Task: estimate the hybrid DFT (HSE06) result for monoclinic Mg2VO3 (C2/m) (temperature: 300).
Answer: share of the heat-carrying phonons' scattering that is by four-phonon collisions at 300 K by the Boltzmann equation in HSE06 5.4 %, free path beyond which half of the heat is carried at 300 K by the Boltzmann equation in HSE06 54.3 nm and rise in the lattice thermal conductivity in HSE06 at 300 K with one isotope of each element 3.84 %

Q: What does hybrid DFT (HSE06) give for tetragonal MgMnTe2 (I-42d) (temperature: 300)?
A: The share of the heat-carrying phonons' scattering that is by four-phonon collisions at 300 K by the Boltzmann equation in HSE06 is 26.7 % and the free path beyond which half of the heat is carried at 300 K by the Boltzmann equation in HSE06 is 314.0 nm.

Q: What does hybrid DFT (HSE06) give for rhombohedral Ba3Ir2O9 (R-3c) (temperature: 300)?
A: The share of the heat-carrying phonons' scattering that is by four-phonon collisions at 300 K by the Boltzmann equation in HSE06 is 13.4 % and the free path beyond which half of the heat is carried at 300 K by the Boltzmann equation in HSE06 is 3.8 nm.

Q: What does hybrid DFT (HSE06) give for monoclinic CaV2(PO4)2F2 (C2) (temperature: 300)?
A: The share of the heat-carrying phonons' scattering that is by four-phonon collisions at 300 K by the Boltzmann equation in HSE06 is 18.4 % and the free path beyond which half of the heat is carried at 300 K by the Boltzmann equation in HSE06 is 1.6 nm.

Q: What does hybrid DFT (HSE06) give for mcbirneyite (copper(II) orthovanadate) (temperature: 300)?
A: The share of the heat-carrying phonons' scattering that is by four-phonon collisions at 300 K by the Boltzmann equation in HSE06 is 10.2 % and the free path beyond which half of the heat is carried at 300 K by the Boltzmann equation in HSE06 is 25.5 nm.

Task: estimate the hybrid DFT (HSE06) result for triclinic La4MgMo2O12 (P-1) (temperature: 300).
Answer: share of the heat-carrying phonons' scattering that is by four-phonon collisions at 300 K by the Boltzmann equation in HSE06 17.6 % and free path beyond which half of the heat is carried at 300 K by the Boltzmann equation in HSE06 9.3 nm

Q: What does hybrid DFT (HSE06) give for orthorhombic ScVO3 (Ibca) (temperature: 300, grain: 50)?
A: The share of the heat-carrying phonons' scattering that is by four-phonon collisions at 300 K by the Boltzmann equation in HSE06 is 2.2 %, the free path beyond which half of the heat is carried at 300 K by the Boltzmann equation in HSE06 is 69.0 nm and the share of the lattice thermal conductivity in HSE06 at 300 K that is left in grains of 50 nm is 47.5 %.

Task: estimate the hybrid DFT (HSE06) result for monoclinic Sr2CuAs2O8 (C2/m) (temperature: 300).
Answer: share of the heat-carrying phonons' scattering that is by four-phonon collisions at 300 K by the Boltzmann equation in HSE06 4.0 % and free path beyond which half of the heat is carried at 300 K by the Boltzmann equation in HSE06 34.0 nm

Task: estimate the HSE06+D3 result for monoclinic ordered GdI0.5Cl2.5 (Pm).
Answer: share of the heat-carrying phonons' scattering that is by four-phonon collisions at 300 K by the Boltzmann equation in HSE06 9.5 % and free path beyond which half of the heat is carried at 300 K by the Boltzmann equation in HSE06 15.8 nm

Q: What does hybrid DFT (HSE06) give for orthorhombic Sc3AgS (Cmcm) (temperature: 300)?
A: The share of the heat-carrying phonons' scattering that is by four-phonon collisions at 300 K by the Boltzmann equation in HSE06 is 6.6 % and the free path beyond which half of the heat is carried at 300 K by the Boltzmann equation in HSE06 is 16.9 nm.

Task: estimate the hybrid DFT (HSE06) result for tetragonal Sc2SiTe (I41/amd) (temperature: 300).
Answer: share of the heat-carrying phonons' scattering that is by four-phonon collisions at 300 K by the Boltzmann equation in HSE06 7.8 % and free path beyond which half of the heat is carried at 300 K by the Boltzmann equation in HSE06 40.6 nm

Q: What does hybrid DFT (HSE06) give for Y2SnSe (R-3m) (temperature: 300)?
A: The share of the heat-carrying phonons' scattering that is by four-phonon collisions at 300 K by the Boltzmann equation in HSE06 is 11.6 %, the free path beyond which half of the heat is carried at 300 K by the Boltzmann equation in HSE06 is 17.3 nm and the rise in the lattice thermal conductivity in HSE06 at 300 K with one isotope of each element is 4.5 %.

Task: estimate the hybrid DFT (HSE06) result for monoclinic Ni2Ge3O8 (C2/m) (temperature: 300).
Answer: share of the heat-carrying phonons' scattering that is by four-phonon collisions at 300 K by the Boltzmann equation in HSE06 3.3 % and free path beyond which half of the heat is carried at 300 K by the Boltzmann equation in HSE06 98.3 nm

Task: estimate the hybrid DFT (HSE06) result for orthorhombic TiV2O4 (Imma) (temperature: 300, grain: 50).
Answer: share of the heat-carrying phonons' scattering that is by four-phonon collisions at 300 K by the Boltzmann equation in HSE06 13.2 %, free path beyond which half of the heat is carried at 300 K by the Boltzmann equation in HSE06 33.1 nm and share of the lattice thermal conductivity in HSE06 at 300 K that is left in grains of 50 nm 55 %

Task: estimate the HSE06+D3 result for rhombohedral Sn3Te4 (R-3m).
Answer: share of the heat-carrying phonons' scattering that is by four-phonon collisions at 300 K by the Boltzmann equation in HSE06 8.1 %, free path beyond which half of the heat is carried at 300 K by the Boltzmann equation in HSE06 18.8 nm and share of the lattice thermal conductivity in HSE06 at 300 K that is left in grains of 50 nm 69.3 %

Task: estimate the hybrid DFT (HSE06) result for tetragonal La2SnSe (I41/amd) (temperature: 300, grain: 1).
Answer: share of the heat-carrying phonons' scattering that is by four-phonon collisions at 300 K by the Boltzmann equation in HSE06 15.1 % and free path beyond which half of the heat is carried at 300 K by the Boltzmann equation in HSE06 42.4 nm